When orthorhombic TiZrRb2S5 (Cmc2_1) is calculated with r2SCAN+rVV10 shifted to the HSE06 gap, the refractive index at long wavelengths is 2.26, the electronic permittivity is 5.09, the refractive index at 589 nm is 2.44, the birefringence at long wavelengths is 0.120, the birefringence at 589 nm is 0.180 and the onset of direct absorption at 1 per μm is 2.70 eV.